Simulation summary

reaction SiHFClI(g) + e⁻ → SiHClI⁺(g) + F⁻(g) + e⁻ by PBE0-D3(BJ)//ωB97X-D3(BJ) (remark: not checked against measurements) -> thermochemical reaction threshold ΔE(0 K) 10.63 eV
gas-phase dissociative ionization e⁻ + ZnEt(CF3) → Zn(CF3) + C2H5⁺ + 2 e⁻ by B2GP-PLYP-D3(BJ)//ωB97X-D3(BJ) (remark: not checked against measurements) -> thermochemical reaction threshold ΔE(0 K) 10.94 eV
WBr⁻ formation by electron attachment to gas-phase WOBr with loss of a neutral oxygen atom by PBE0-D3(BJ)//ωB97X-D3(BJ) (remark: not checked against measurements; a ground state's spin is unsure) -> thermochemical reaction threshold ΔE(0 K) 5.92 eV
the gas-phase dissociative ionization e⁻ + MeOH → OCH3 + H⁺ + 2 e⁻, parent molecule: methanol by CCSD(T)//ωB97X-D3(BJ) -> thermochemical reaction threshold ΔE(0 K) 18.04 eV
reaction TaO₂(OH)(g) + e⁻ → TaO(OH)⁺(g) + O(g) + 2e⁻ by B2GP-PLYP-D3(BJ)//ωB97X-D3(BJ) (remark: not checked against measurements) -> thermochemical reaction threshold ΔE(0 K) 14.24 eV
reaction CoOBr(g) + e⁻ → CoBr⁺(g) + O⁻(g) + e⁻ by ωB97M-V//ωB97X-D3(BJ) (remark: not checked against measurements; unsure, as CCSD(T) disagrees) -> thermochemical reaction threshold ΔE(0 K) 10.97 eV
SbBr⁻ formation by electron attachment to gas-phase SbOBr with loss of a neutral oxygen atom by B2GP-PLYP-D3(BJ)//ωB97X-D3(BJ) (remark: not checked against measurements) -> thermochemical reaction threshold ΔE(0 K) 2.95 eV
gas-phase ion-pair formation e⁻ + TiCl2(OtBu) → TiCl(OtBu)⁺ + Cl⁻ + e⁻ by r2SCAN-D4//ωB97X-D3(BJ) (remark: not checked against measurements) -> thermochemical reaction threshold ΔE(0 K) 8.14 eV
the gas-phase dissociative ionization e⁻ + FeCl(CO)2 → FeCl(CO)⁺ + CO + 2 e⁻ by ωB97M-V//ωB97X-D3(BJ) (remark: not checked against measurements; a ground state's spin is unsure) -> thermochemical reaction threshold ΔE(0 K) 8.76 eV
gas-phase dissociative ionization e⁻ + AsH2(OtBu) → AsH(OtBu)⁺ + H + 2 e⁻ by PBE0-D3(BJ)//ωB97X-D3(BJ) (remark: not checked against measurements) -> thermochemical reaction threshold ΔE(0 K) 10.36 eV
gas-phase dissociative electron attachment e⁻ + Hhfac → CF3CCHC(O)CF3⁻ + OH, parent molecule: hexafluoroacetylacetone (enol) by PBE0-D3(BJ)//ωB97X-D3(BJ) (remark: not checked against measurements) -> thermochemical reaction threshold ΔE(0 K) 2.28 eV
the gas-phase dissociative electron attachment e⁻ + GeHBr → GeBr⁻ + H by r2SCAN-D4//ωB97X-D3(BJ) (remark: not checked against measurements) -> thermochemical reaction threshold ΔE(0 K) 1.22 eV
gas-phase ion-pair formation e⁻ + V(O)Me3 → VMe3⁺ (rearranged) + O⁻ + e⁻ by CCSD(T)//ωB97X-D3(BJ) (remark: not checked against measurements; some of this molecule's thresholds have a large triples correction) -> thermochemical reaction threshold ΔE(0 K) 12.38 eV
gas-phase dissociative ionization e⁻ + GeCpCl3 → GeCpCl2 + Cl⁺ + 2 e⁻ by ωB97M-V//ωB97X-D3(BJ) (remark: not checked against measurements) -> thermochemical reaction threshold ΔE(0 K) 16.93 eV
reaction ScHCl₂(g) + e⁻ → ScHCl⁺(g) + Cl⁻(g) + e⁻ by B2GP-PLYP-D3(BJ)//ωB97X-D3(BJ) (remark: not checked against measurements) -> thermochemical reaction threshold ΔE(0 K) 8.69 eV
reaction Si(CF₃)Cl₃(g) + e⁻ → Si(CF₃)Cl₂⁺(g) + Cl(g) + 2e⁻ by B2GP-PLYP-D3(BJ)//ωB97X-D3(BJ) (remark: not checked against measurements) -> thermochemical reaction threshold ΔE(0 K) 12.89 eV